NpBr4 (neptunium tetrabromide) (space group I4_1/amd, No. 141), under biaxial strain of +2.25% in the (100) plane, other dimensions fixed; PBEsol; magnetic moment per atom: 0.60 μB per atom
Co4Ag3Al (space group Cm, No. 8), ferromagnetic; LDA; magnetic moment per atom: 0.70 μB per atom
MnSe (manganese selenide) (space group P-3m1, No. 164); rev-vdW-DF2+SOC (remark: not the ground state); magnetic moment per atom: 1.18 μB per atom
FeCo3Pd3 (space group Imm2, No. 44), pressurized to 4 GPa; LDA; magnetic moment per atom: 1.27 μB per atom
Ni3Mg (space group I4/mmm); r2SCAN; magnetic moment per atom: 0.37 μB per atom
FeCu7 (space group Fm-3m, No. 225); HSE06 (remark: not the ground state); magnetic moment per atom: 0.42 μB per atom
MnC2N2S2 (space group C2/m, No. 12), up-up-down magnetic order; PBEsol+SOC; magnetic moment per atom: 0.24 μB per atom
RuNi6Cu5 (space group Immm, No. 71); r2SCAN; magnetic moment per atom: 0.37 μB per atom
MnCo2Al3 (space group I4/mmm, No. 139); revTPSS; magnetic moment per atom: 0.27 μB per atom
CeSeF (space group P6_3/mmc, No. 194); TM; magnetic moment per atom: 0.33 μB per atom
Co2PtNi (space group P4/mmm, No. 123), -1.6% (001) biaxial strain; OFR2; magnetic moment per atom: 1.15 μB per atom
Cu2FeAlO4 (space group P312, No. 149); r2SCAN (remark: doubtful); magnetic moment per atom: 0.62 μB per atom
Mn5CoZn4 (space group P4/mmm, No. 123); PBEsol; magnetic moment per atom: 1.60 μB per atom
UNi2Al3 (space group P6/mmm, No. 191); HSE06 (remark: not the ground state); magnetic moment per atom: 0.39 μB per atom
BiNiO3 (bismuth nickelate) (space group R3m, No. 160); rSCAN; magnetic moment per atom: 0.20 μB per atom
Fe3Ni (space group Immm); PBEsol; magnetic moment per atom: 2.06 μB per atom
Ti6Co5Ir (space group Immm, No. 71); r2SCAN+rVV10; magnetic moment per atom: 0.45 μB per atom
CrRh4CoAl2 (space group P4/mmm, No. 123); r2SCAN; magnetic moment per atom: 0.63 μB per atom
BaFe4O7 (space group P6_3/m, No. 176), +0.75% uniaxial strain parallel to [1-100]; HSE06 (remark: not the ground state); magnetic moment per atom: 1.67 μB per atom
Cd4MnS4Se (space group I-4, No. 82), antiferromagnetic order between adjacent (110) planes; r2SCAN; magnetic moment per atom: 0.00 μB per atom
MgNiO2 (space group P4/mmm, No. 123); LAK; magnetic moment per atom: 0.50 μB per atom
FeSnPb (space group Ima2, No. 46); v2-sregTM; magnetic moment per atom: 0.65 μB per atom
CrCo8 (space group I4/mmm); LDA (remark: doubtful); magnetic moment per atom: 0.86 μB per atom
Fe4Ni2CdGa (space group P-4m2, No. 115); r2SCAN; magnetic moment per atom: 1.43 μB per atom